compound & system & theory & remark & result \\
\hline
the reaction SiCl2* → SiCl* + Cl* on Si-terminated tetragonal MoSi2(112) & - & harmonic transition-state theory on r2SCAN+rVV10//rev-vdW-DF2 & the same calculation in rev-vdW-DF2 missed its lab check on barriers; the surface itself rearranges & log10(k$_{rev}$/s⁻¹) at 300 °C, per site at unit coverages 6.3 \\
Si$_{2}$H$_{6}$* decomposition to 2 SiH$_{3}$* over silicon-terminated TiSi(210) (axis convention b < c < a) & - & harmonic transition-state theory on r2SCAN+rVV10//rev-vdW-DF2 & the same calculation in rev-vdW-DF2 missed its lab check on barriers & log10(k$_{rev}$/s⁻¹) at 300 °C, per site at unit coverages 6.5; log10 of the reaction probability per gas-surface collision at 300 °C 0.0 \\
dissociation of adsorbed Al(CH$_{3}$)$_{2}$I into adsorbed Al(CH$_{3}$)$_{2}$ and an adsorbed I atom on Al-terminated γ-TiAl(110) & - & harmonic transition-state theory on RPBE//rev-vdW-DF2 & no saddle, as the path falls straight to the products; a reactant or product has no intact minimum; further bonds break past the saddle & log10(k$_{rev}$/s⁻¹) at 300 °C, per site at unit coverages 11.6 \\
reaction Hacac* → acac* + H* on Al-terminated θ-CuAl2(001) & Hacac: acetylacetone (enol), acac: acetylacetonate & harmonic transition-state theory on rev-vdW-DF2 & this method missed its lab check on barriers; the surface itself rearranges & log10(k$_{rev}$/s⁻¹) at 300 °C, per site at unit coverages 3.3 \\
the reaction Co(PF3)3* → Co(PF3)2* + PF3* on Co/Si-terminated CoSi(100) & - & harmonic transition-state theory on r2SCAN+rVV10//rev-vdW-DF2 & the same calculation in rev-vdW-DF2 missed its lab check on barriers; a bond is so stretched that an adsorbate may be little more than its pieces; the energy of spin polarization is rev-vdW-DF2's; no saddle, as the path falls straight to the products; the slab's lower magnetic state isn't used & log10(k$_{rev}$/s⁻¹) at 300 °C, per site at unit coverages -1.2 \\
scission of surface-bound RuH$_{2}$(PF$_{3}$)$_{3}$ into surface-bound RuH$_{2}$(PF$_{3}$)$_{2}$ and PF$_{3}$ on Ru(0001) & - & harmonic transition-state theory on rev-vdW-DF2 & this method missed its lab check on barriers; a ligand is bound by another atom than usual; an earlier saddle may be higher & log10(k$_{rev}$/s⁻¹) at 300 °C, per site at unit coverages 8.4 \\
SiI$_{2}$CH$_{2}$CHCH$_{2}$* → CH$_{2}$CHCH$_{2}$* + SiI$_{2}$* on Ni/Si-terminated NiSi(111) & - & harmonic transition-state theory on r2SCAN+rVV10//rev-vdW-DF2 & the same calculation in rev-vdW-DF2 missed its lab check on barriers; the surface itself rearranges; a bond is so stretched that an adsorbate may be little more than its pieces; no saddle was found on the path & log10(k$_{rev}$/s⁻¹) at 300 °C, per site at unit coverages -5.0 \\
the reaction SiI3CH3* → SiI2CH3* + I* on Mo(110) & - & harmonic transition-state theory on optB88-vdW//rev-vdW-DF2 & the same calculation in rev-vdW-DF2 missed its lab check on barriers; it probably has a faster way to split; no saddle, as the path falls straight to the products; a reactant or product has no intact minimum; further bonds break past the saddle & log10(k$_{rev}$/s⁻¹) at 300 °C, per site at unit coverages -7.9 \\
reaction SiH4* + Cl* → SiH3* + HCl* on Si-terminated C54-TiSi2(111) precovered with 10.3 Cl per nm² & simulation cell of 1.36 nm² in the surface plane & harmonic transition-state theory on optB88-vdW//rev-vdW-DF2 & the same calculation in rev-vdW-DF2 missed its lab check on clean surfaces' barriers; the surface itself rearranges; the layer rearranges into a lower form than its reference; an adsorbed state may be short-lived; the layer has a lower arrangement that the search missed; the layer rearranges into a higher form than its reference, and a lower one may exist; may include a further rebuilding of the surface; a lower path may have been missed; only an estimate, as no saddle converged & log10(k$_{rev}$/s⁻¹) at 300 °C, per site at unit coverages -0.8 \\
Br$_{2}$* dissociation into 2 Br* on the Si-terminated (112) surface of tetragonal WSi$_{2}$ & - & harmonic transition-state theory on rev-vdW-DF2 & this method missed its lab check on barriers; no saddle, as the path falls straight to the products; a reactant or product has no intact minimum & log10(k$_{rev}$/s⁻¹) at 300 °C, per site at unit coverages -2.5 \\
reaction between an adsorbed hydrogen atom and adsorbed Ta(CH$_{3}$CH(CH$_{2}$)CH$_{3}$)(CH$_{3}$)$_{3}$Cl yielding surface-bound Ta(CH$_{3}$)$_{3}$Cl and CH$_{3}$CH(CH$_{3}$)CH$_{3}$ on the aluminum-terminated Al$_{3}$Ta(110) surface & - & harmonic transition-state theory on r2SCAN+rVV10//rev-vdW-DF2 & the same calculation in rev-vdW-DF2 missed its lab check on barriers & log10(k$_{rev}$/s⁻¹) at 300 °C, per site at unit coverages -9.9 \\
the reaction CH4* → CH3* + H* on Rh(211) & - & harmonic transition-state theory on RPBE//rev-vdW-DF2 & - & log10(k$_{rev}$/s⁻¹) at 300 °C, per site at unit coverages 7.9; log10 of the reaction probability per gas-surface collision at 300 °C -6.7 \\
surface reaction NbI$_{5}$* + Si* → NbI$_{4}$* + SiI* on the Si-terminated NbSi$_{2}$(10$\bar{1}$2) surface & - & harmonic transition-state theory on optB88-vdW//rev-vdW-DF2 & the same calculation in rev-vdW-DF2 missed its lab check on barriers; the surface itself rearranges; a pose with a barely broken bond is lower; only an estimate, as no saddle converged & log10(k$_{rev}$/s⁻¹) at 300 °C, per site at unit coverages -2.1 \\
the reaction Al(C2H5)3F* → Al(C2H5)2F* + C2H5* on Al/Rh-terminated RhAl(110) & - & harmonic transition-state theory on rev-vdW-DF2 & this method missed its lab check on barriers & log10(k$_{rev}$/s⁻¹) at 300 °C, per site at unit coverages 6.8 \\
decomposition of adsorbed SiCl$_{3}$N(C(CH$_{3}$)(NCH$_{3}$))(CH$_{3}$) to adsorbed Me-amd and SiCl$_{3}$ on Si-terminated IrSi(011) (lattice parameters b < a < c) & Me-amd: N,N'-dimethylacetamidinate & harmonic transition-state theory on r2SCAN+rVV10//rev-vdW-DF2 & the same calculation in rev-vdW-DF2 missed its lab check on barriers; only an estimate, as no saddle converged & log10(k$_{rev}$/s⁻¹) at 300 °C, per site at unit coverages -9.0; log10 of the reaction probability per gas-surface collision at 300 °C 0.0 \\
the reaction Ni(iPr-dad)2* → Ni(CH3CH(CH2)NCHCHNCH(CH3)CH3)(iPr-dad)* + H* on Ni-terminated δ-Ni2Si(100) (axes b < a < c) & iPr-dad: 1,4-diisopropyl-1,4-diazabutadiene & harmonic transition-state theory on r2SCAN+rVV10//rev-vdW-DF2 & the same calculation in rev-vdW-DF2 missed its lab check on barriers; the barrier may be too low, as DFT didn't follow the whole path & log10(k$_{rev}$/s⁻¹) at 300 °C, per site at unit coverages -2.1; log10 of the reaction probability per gas-surface collision at 300 °C 0.0 \\
Mo(NH)Cl$_{3}$* → MoNCl$_{3}$* + H* on the Mo/N-terminated β-Mo$_{2}$N(001) surface & - & harmonic transition-state theory on RPBE//rev-vdW-DF2 & - & log10(k$_{rev}$/s⁻¹) at 300 °C, per site at unit coverages 3.1 \\
SiCl$_{2}$F$_{2}$* dissociation to SiCl$_{2}$F* + F* on Si-terminated RhSi(011), a MnP-type structure indexed with b < a < c & - & harmonic transition-state theory on RPBE//rev-vdW-DF2 & further bonds break past the saddle & log10(k$_{rev}$/s⁻¹) at 300 °C, per site at unit coverages -2.4; log10 of the reaction probability per gas-surface collision at 300 °C -15.0 \\
I atom transfer from adsorbed SiClI to the Si-terminated TaSi$_{2}$(10$\bar{1}$2) surface, leaving SiCl* & - & harmonic transition-state theory on RPBE//rev-vdW-DF2 & the surface itself rearranges & log10(k$_{rev}$/s⁻¹) at 300 °C, per site at unit coverages 6.3 \\
TiI4* + SiH3* → TiI3* + SiH3I* on Ti5Si3(0001) (Si/Ti termination) & - & harmonic transition-state theory on rev-vdW-DF2 & this method missed its lab check on barriers; the program warned about an electronic state; an adsorbate has partly split & log10(k$_{rev}$/s⁻¹) at 300 °C, per site at unit coverages -4.1 \\
CHC* dissociation into CH* and C* on the Al/Sc-terminated Al$_{3}$Sc(111) surface & - & harmonic transition-state theory on RPBE//rev-vdW-DF2 & an adsorbed atom has sunk below the surface & log10(k$_{rev}$/s⁻¹) at 300 °C, per site at unit coverages 1.1 \\
scission of surface-bound W(C$_{2}$H$_{5}$)F$_{5}$ into surface-bound WF$_{5}$ and C$_{2}$H$_{5}$ on W(110) & - & harmonic transition-state theory on rev-vdW-DF2 & this method missed its lab check on barriers; only an estimate, as no saddle converged; a reactant or product has no intact minimum & log10(k$_{rev}$/s⁻¹) at 300 °C, per site at unit coverages -0.8 \\
cyclo[CH$_{2}$CH$_{2}$CH$_{2}$CH$_{2}$CH$_{2}$CH$_{2}$]* + * → cyclo[CH$_{2}$CH$_{2}$CH$_{2}$CH$_{2}$CH$_{2}$CH]* + H* over Ni(111) & - & harmonic transition-state theory on RPBE//rev-vdW-DF2 & - & log10(k$_{rev}$/s⁻¹) at 300 °C, per site at unit coverages 10.0; log10 of the reaction probability per gas-surface collision at 300 °C -14.4 \\
reaction Al(C2H5)2(EtCp)* → Al(C2H5)2* + (EtCp)* on Al/Ni-terminated NiAl(110) & - & harmonic transition-state theory on optB88-vdW//rev-vdW-DF2 & the same calculation in rev-vdW-DF2 missed its lab check on barriers; only an estimate, as no saddle converged & log10(k$_{rev}$/s⁻¹) at 300 °C, per site at unit coverages 7.4; log10 of the reaction probability per gas-surface collision at 300 °C 0.0 \\